Calculated properties

Zr$_{2}$Ir (I4/mcm) / r2SCAN meta-GGA / unscreened Drude plasma frequency ħω_p: 3.39 eV / lowest bulk plasmon energy: 15.55 eV / fraction of incident sunlight absorbed by an opaque specimen: 41 % / T$_{lum}$ (film thickness 10 nm): 20 % / energy width ΔE of the hyperbolic window: 0.00 eV / average interband ε₂ between 800 and 2500 nm: 49